Calculated properties

| Crystal | Symmetry | Case | Functional | Remark | Result |
|---|---|---|---|---|---|
| Cu | Fm-3m | B-O pair (interstitial B and interstitial O), 108-site supercell, 3.86 Å apart, sharing 1 host neighbour, B beside 6 Cu, O beside 6 Cu | PBEsol on rescaled r2SCAN geometries | not checked against measurements; the lone B has another site of nearly the same energy | binding energy (positive for attraction) 0.123 eV |
| 1T-TiS₂ monolayer, free-standing, with adjacent upper-face and lower-face S vacancies at minimum separation and one Mg atom | - | - | r2SCAN+rVV10 | this method missed its lab check; the empty opening is metastable | E_sheet + E_free atom − E_sheet+atom at the most stable site 2.28 eV; transition-state energy relative to the isolated atom, for passage through the sheet -0.95 eV; adsorption energy at the most stable site relative to bulk Mg, negative if more stable than the bulk -0.46 eV; relative energy of the pass-through transition state (zero: Mg atom in its bulk) 0.87 eV; energy relative to an adatom on the pristine sheet at its deepest site 0.57 eV; ΔE_TS for passing through the sheet (ref. adatom on pristine sheet) 1.90 eV |
| Re atom adsorbed on free-standing graphene containing a divacancy with 4 N-for-C substitutions around its edge | - | - | RPBE on r2SCAN+rVV10 geometries | the same calculation in r2SCAN+rVV10 missed its lab check; a second code binds it more weakly | E_sheet + E_free atom − E_sheet+atom at the most stable site 5.70 eV; transition-state energy relative to the isolated atom, for passage through the sheet -5.49 eV |
| cubic rhodium metal | No. 225 | interstitial O-O pair, supercell with 108 lattice sites | RPBE on rescaled r2SCAN geometries | not checked against measurements; the interaction reaches far, so further shells and periodic images may matter | binding energy E_b in the most energetically favorable arrangement identified (positive values indicate attraction) 0.298 eV |
| single Sn atom on freestanding 1H-MoS₂ monolayer with one S vacancy in the top S layer | - | - | rev-vdW-DF2 on r2SCAN+rVV10 geometries | the same calculation in r2SCAN+rVV10 missed its lab check | E_sheet + E_free atom − E_sheet+atom at the most stable site 3.33 eV; transition-state energy relative to the isolated atom, for passage through the sheet 3.81 eV; energy relative to an adatom on the pristine sheet at its deepest site -2.12 eV; ΔE_TS for passing through the sheet (ref. adatom on pristine sheet) 5.02 eV |
| single Ru atom on free-standing monolayer 1H-WSe₂ with a V_WSe3 vacancy complex (one W and three neighbouring Se, cut from the upper face) | - | - | HSE06+rVV10 on r2SCAN+rVV10 geometries | the same calculation in r2SCAN+rVV10 missed its lab check | E_sheet + E_free atom − E_sheet+atom at the most stable site 6.58 eV; transition-state energy relative to the isolated atom, for passage through the sheet -5.66 eV; energy relative to an adatom on the pristine sheet at its deepest site -4.63 eV; ΔE_TS for passing through the sheet (ref. adatom on pristine sheet) -3.71 eV |
| Al | Fm-3m | F-H pair (F off-centre on a vacant Al site and interstitial H), 108-site supercell, 2.66 Å apart, sharing 1 host neighbour, F beside 3 Al, H beside 4 Al | PBEsol on rescaled r2SCAN geometries | not checked against measurements; takes r2SCAN's k-mesh correction, which is too large for this functional; may include binding to the vacancy beside F; the interaction reaches far, so further shells and periodic images may matter | binding energy (positive for attraction) 0.009 eV |
| single Cu atom on freestanding 1H-MoSe₂ monolayer with one Se vacancy in the top Se layer | - | - | rev-vdW-DF2 on r2SCAN+rVV10 geometries | the same calculation in r2SCAN+rVV10 missed its lab check | E_sheet + E_free atom − E_sheet+atom at the most stable site 3.00 eV; transition-state energy relative to the isolated atom, for passage through the sheet 0.48 eV; energy relative to an adatom on the pristine sheet at its deepest site -1.78 eV; ΔE_TS for passing through the sheet (ref. adatom on pristine sheet) 1.70 eV |
| single Ni atom on freestanding pristine monolayer 1T-ZrS₂ | - | - | r2SCAN+rVV10 | this method missed its lab check | E_sheet + E_free atom − E_sheet+atom at the most stable site 4.50 eV; transition-state energy relative to the isolated atom, for passage through the sheet -1.96 eV; adsorption energy at the most stable site relative to bulk Ni, negative if more stable than the bulk 0.34 eV; relative energy of the pass-through transition state (zero: Ni atom in its bulk) 2.89 eV |
| 1T-TiS₂ monolayer, free-standing, with adjacent upper-face and lower-face S vacancies at minimum separation and one K atom | - | - | RPBE on r2SCAN+rVV10 geometries | the same calculation in r2SCAN+rVV10 missed its lab check; the empty opening is metastable; a site away from the opening is lower | E_sheet + E_free atom − E_sheet+atom at the most stable site 2.49 eV; energy relative to an adatom on the pristine sheet at its deepest site 0.40 eV |
| single Ga atom on freestanding 1H-MoSe₂ monolayer with two adjacent Se column vacancies (four Se atoms missing) | - | - | HSE06+rVV10 on r2SCAN+rVV10 geometries | the same calculation in r2SCAN+rVV10 missed its lab check | E_sheet + E_free atom − E_sheet+atom at the most stable site 3.61 eV; transition-state energy relative to the isolated atom, for passage through the sheet -3.53 eV; energy relative to an adatom on the pristine sheet at its deepest site -2.27 eV; ΔE_TS for passing through the sheet (ref. adatom on pristine sheet) -2.18 eV |
| one Bi atom on free-standing pristine monolayer 1T-PtSe2 | - | - | HSE06+rVV10 on r2SCAN+rVV10 geometries | the same calculation in r2SCAN+rVV10 missed its lab check; may not be converged | E_sheet + E_free atom − E_sheet+atom at the most stable site 1.02 eV; transition-state energy relative to the isolated atom, for passage through the sheet 1.83 eV |
| one Re atom on free-standing monolayer 1H-MoS2 with two S vacancies, one in each face and as close as they can be | - | - | HSE06+rVV10 on r2SCAN+rVV10 geometries | the same calculation in r2SCAN+rVV10 missed its lab check; a second code binds it more weakly | E_sheet + E_free atom − E_sheet+atom at the most stable site 4.43 eV; transition-state energy relative to the isolated atom, for passage through the sheet -2.23 eV |
| one V atom on free-standing monolayer 1H-WSe2 with one W vacancy | - | - | HSE06+rVV10 on r2SCAN+rVV10 geometries | the same calculation in r2SCAN+rVV10 missed its lab check | E_sheet + E_free atom − E_sheet+atom at the most stable site 10.43 eV; transition-state energy relative to the isolated atom, for passage through the sheet -4.75 eV; energy relative to an adatom on the pristine sheet at its deepest site -9.22 eV; ΔE_TS for passing through the sheet (ref. adatom on pristine sheet) -3.54 eV |
| single Cr atom on free-standing monolayer 1H-WS₂ with a V_WS3 vacancy complex (one W and three neighbouring S, cut from the upper face) | - | - | rev-vdW-DF2 on r2SCAN+rVV10 geometries | the same calculation in r2SCAN+rVV10 missed its lab check | E_sheet + E_free atom − E_sheet+atom at the most stable site 5.09 eV; transition-state energy relative to the isolated atom, for passage through the sheet -4.85 eV; energy relative to an adatom on the pristine sheet at its deepest site -4.01 eV; ΔE_TS for passing through the sheet (ref. adatom on pristine sheet) -3.77 eV |
| free-standing monolayer 1T-PtSe₂ with one Pt vacancy and one adsorbed Ti atom | - | - | r2SCAN+rVV10 | this method missed its lab check; may not be converged; the atom pulls one of the sheet's from its place; a much deeper state that heals the lattice may be missing | E_sheet + E_free atom − E_sheet+atom at the most stable site 10.51 eV; adsorption energy at the most stable site relative to bulk Ti, negative if more stable than the bulk -5.63 eV |
| one vanadium atom on an unsupported 1H-WS₂ monolayer with two neighbouring sulfur vacancies on the upper side | - | - | r2SCAN+rVV10 | this method missed its lab check | E_sheet + E_free atom − E_sheet+atom at the most stable site 4.02 eV; transition-state energy relative to the isolated atom, for passage through the sheet -0.77 eV; adsorption energy at the most stable site relative to bulk V, negative if more stable than the bulk 0.89 eV; relative energy of the pass-through transition state (zero: V atom in its bulk) 4.14 eV; energy relative to an adatom on the pristine sheet at its deepest site -2.08 eV; ΔE_TS for passing through the sheet (ref. adatom on pristine sheet) 1.17 eV |
| one Ga atom on free-standing pristine monolayer 1T-HfS2 | - | - | r2SCAN+rVV10 | this method missed its lab check | E_sheet + E_free atom − E_sheet+atom at the most stable site 2.21 eV; adsorption energy at the most stable site relative to bulk Ga, negative if more stable than the bulk 0.82 eV |
| cubic nickel monoaluminide | No. 221 | pair of off-center substitutional C atoms on Ni sites, CsCl-type, 108-site supercell, C–C distance 1.39 Å, lattice-site separation 2.86 Å, 2 shared host neighbors, one C coordinated by 1 Ni and 4 Al, the other by 4 Al | PBEsol on rescaled r2SCAN geometries | not checked against measurements; the lone C has another site of nearly the same energy; may include binding to the vacancy beside C | binding energy (positive for attraction) 1.502 eV |
| one Co atom on free-standing monolayer h-BN with a 21.8° tilt boundary of pentagons and heptagons, with B-B bonds | - | - | RPBE on r2SCAN+rVV10 geometries | the same calculation in r2SCAN+rVV10 missed its lab check | E_sheet + E_free atom − E_sheet+atom at the most stable site 0.78 eV; transition-state energy relative to the isolated atom, for passage through the sheet 0.47 eV; energy relative to an adatom on the pristine sheet at its deepest site -0.77 eV; ΔE_TS for passing through the sheet (ref. adatom on pristine sheet) 0.47 eV |
| lone antimony adatom on suspended monolayer 1H-MoTe₂ with one oxygen dopant replacing an Te atom of the upper face | - | - | RPBE on r2SCAN+rVV10 geometries | the same calculation in r2SCAN+rVV10 missed its lab check | E_sheet + E_free atom − E_sheet+atom at the most stable site -0.06 eV; transition-state energy relative to the isolated atom, for passage through the sheet 2.61 eV; energy relative to an adatom on the pristine sheet at its deepest site 0.04 eV; ΔE_TS for passing through the sheet (ref. adatom on pristine sheet) 2.60 eV |
| one Cs atom on a free-standing 1H-MoS₂ sheet missing one complete MoS_6 trigonal prism | - | - | RPBE on r2SCAN+rVV10 geometries | the same calculation in r2SCAN+rVV10 missed its lab check; the empty opening is metastable | E_sheet + E_free atom − E_sheet+atom at the most stable site 3.01 eV; transition-state energy relative to the isolated atom, for passage through the sheet -1.06 eV; energy relative to an adatom on the pristine sheet at its deepest site -1.62 eV; ΔE_TS for passing through the sheet (ref. adatom on pristine sheet) 0.32 eV |
| one Ta atom on free-standing monolayer 1H-WSe2 with two Se vacancies, one in each face and as close as they can be | - | - | HSE06+rVV10 on r2SCAN+rVV10 geometries | the same calculation in r2SCAN+rVV10 missed its lab check | E_sheet + E_free atom − E_sheet+atom at the most stable site 6.23 eV; transition-state energy relative to the isolated atom, for passage through the sheet -4.25 eV; energy relative to an adatom on the pristine sheet at its deepest site -4.38 eV; ΔE_TS for passing through the sheet (ref. adatom on pristine sheet) -2.40 eV |
| Fe adatom on free-standing tetravacancy graphene (missing one C and its 3 nearest neighbours) | - | - | RPBE on r2SCAN+rVV10 geometries | the same calculation in r2SCAN+rVV10 missed its lab check | E_sheet + E_free atom − E_sheet+atom at the most stable site 2.83 eV; energy relative to an adatom on the pristine sheet at its deepest site -2.85 eV |